Calculated properties

With DD-RSH-CAM, we obtain for ZrPtPb in F-43m a computed smallest direct gap of 1.654 eV.